dissociation of adsorbed MoOCl₃ into adsorbed MoOCl₂ and Cl on CH₃-precovered Mo(110) (7.1 CH₃ per nm²), slab cell with a surface area of 1.12 nm²; harmonic transition-state theory on rev-vdW-DF2 (remark: this method missed its lab check on clean surfaces' barriers; the layer rearranges into a higher form than its reference, and a lower one may exist; the barrier may be too high, as the path starts above the reactants' lowest state; the saddle has no imaginary mode on a rigid slab; an earlier saddle may be higher; may be too fast, as any rise to the separated fragments isn't counted); log10 of the forward rate constant in s⁻¹ (200 °C) 1.1; log10 of the forward rate constant in s⁻¹ (300 °C) 3.2; log10 of the forward rate constant in s⁻¹ (400 °C) 4.6
the reaction AlH(CH3)2* → Al(CH3)2* + H* on Al-terminated Al3Ta(110) precovered with 17.9 Ta per nm², 1.4 nm² cell; harmonic transition-state theory on rev-vdW-DF2 (remark: this method missed its lab check on clean surfaces' barriers; it may split as it lands); log10 of the forward rate constant in s⁻¹ (200 °C) 11.3; log10 of the forward rate constant in s⁻¹ (300 °C) 11.7; log10 of the forward rate constant in s⁻¹ (400 °C) 12.0
conversion of adsorbed N₂O to adsorbed NO plus adsorbed nitrogen on Rh(111) covered beforehand by 1.3 hfac per nm², 1.57 nm² cell, hfac: hexafluoroacetylacetonate; harmonic transition-state theory on optB88-vdW//rev-vdW-DF2 (remark: the same calculation in rev-vdW-DF2 missed its lab check on clean surfaces' barriers); log10 of the forward rate constant in s⁻¹ (200 °C) 9.8; log10 of the forward rate constant in s⁻¹ (300 °C) 10.3; log10 of the forward rate constant in s⁻¹ (400 °C) 10.6; log10 of the backward rate constant in s⁻¹ (300 °C, per site at unit coverages) -5.3; log10 of the reaction probability per collision from the gas (300 °C, if the layer doesn't block it) -1.1
reaction Ru(dmpd)2* → Ru(dmpd)* + dmpd* on Ru(0001) precovered with 7.5 NH per nm², 1.59 nm² cell, dmpd: 2,4-dimethylpentadienyl; harmonic transition-state theory on rev-vdW-DF2 (remark: this method missed its lab check on clean surfaces' barriers; the layer has a lower arrangement that the search missed; the saddle has no imaginary mode on a rigid slab; the saddle is mainly another motion than the bond's breaking; may be too fast, as any rise to the separated fragments isn't counted); log10 of the forward rate constant in s⁻¹ (200 °C) -5.6; log10 of the forward rate constant in s⁻¹ (300 °C) -2.5; log10 of the forward rate constant in s⁻¹ (400 °C) -0.4; log10 of the reaction probability per collision from the gas (300 °C, if the layer doesn't block it) -17.8
H loss from cyclo[CH₂CH₂CH₂CH₂CH₂CH₂]* to the surface, giving cyclo[CH₂CH₂CH₂CH₂CH₂CH]* + H*, on Ir(100); harmonic transition-state theory on RPBE//rev-vdW-DF2 (remark: the reactant is unbound in this method, so this means little); log10 of the forward rate constant in s⁻¹ (200 °C) 7.4; log10 of the forward rate constant in s⁻¹ (300 °C) 8.3; log10 of the forward rate constant in s⁻¹ (400 °C) 8.9
Al(CH₃)₃* → Al(CH₃)₂* + CH₃* step on a mixed Al/Sc-terminated Al₃Sc(111) slab carrying 7.7 co-adsorbed Br per nm², slab cell with a surface area of 1.16 nm²; harmonic transition-state theory on r²SCAN+rVV10//rev-vdW-DF2 (remark: the same calculation in rev-vdW-DF2 missed its lab check on clean surfaces' barriers; may be too fast, as any rise to the separated fragments isn't counted); log10 of the forward rate constant in s⁻¹ (200 °C) -7.7; log10 of the forward rate constant in s⁻¹ (300 °C) -4.7; log10 of the forward rate constant in s⁻¹ (400 °C) -2.6; log10 of the reaction probability per collision from the gas (300 °C, if the layer doesn't block it) -16.9
reaction Al(N(CH3)2)2I* → Al(N(CH3)2)I* + N(CH3)2* on Al-terminated D023-ZrAl3(110); harmonic transition-state theory on rev-vdW-DF2 (remark: this method missed its lab check on barriers); log10 of the forward rate constant in s⁻¹ (200 °C) 6.7; log10 of the forward rate constant in s⁻¹ (300 °C) 7.8; log10 of the forward rate constant in s⁻¹ (400 °C) 8.7; log10 of the backward rate constant in s⁻¹ (300 °C, per site at unit coverages) 3.6; log10 of the reaction probability per collision from the gas (300 °C) 0.0
reaction HfCp2Cl* → HfCp2* + Cl* on Hf/N-terminated HfN(100); harmonic transition-state theory on optB88-vdW//rev-vdW-DF2 (remark: the same calculation in rev-vdW-DF2 missed its lab check on barriers); log10 of the forward rate constant in s⁻¹ (200 °C) 7.2; log10 of the forward rate constant in s⁻¹ (300 °C) 8.2; log10 of the forward rate constant in s⁻¹ (400 °C) 8.8; log10 of the backward rate constant in s⁻¹ (300 °C, per site at unit coverages) 9.3